Simulation summary

## Cu₂ScLuO₂Se₂ [P4mm]
SevenNet-0+D3(BJ) (machine-learned potential) results
B0: 113 GPa

## MgHf2B6 [P6/mmm]
PET-MAD-S 1.6 (machine-learned potential) results
B0: 169 GPa

## Fe₂CsP₂ [I4/mmm]
PET-OMat-S (machine-learned potential) results
B0: 46 GPa

## Sn₂SrSe₃ [Immm]
PET-OMAD-S (machine-learned potential) results
B0: 47 GPa

## Ni₂Fe₇ [P-3m1]
DFT-PBEsol results
B0: 195 GPa

## Pd₅NiSi₃ [I-4m2]
PET-OMat-S (machine-learned potential) results
B0: 155 GPa

## PbMoTiC [P6₃mc]
PET-OMat-S (machine-learned potential) results
B0: 123 GPa

## AlRu₂Y₃ [P4/mmm], on the lattice of Y3Ru2In
DFT-r2SCAN results
B0: 77 GPa

## BaZn2Si [R3m]
DFT-PBEsol results
B0: 50 GPa

## NbHfZnC [P2/m], on the lattice of MgHfNbC
DFT-r2SCAN results
B0: 79 GPa

## WZr₆Sb₂ [P-62m]
DFT-r2SCAN results
B0: 116 GPa

## Ca₃Al₃Ge₂NbO₁₄ [P321]
DFT-PBEsol results
B0: 107 GPa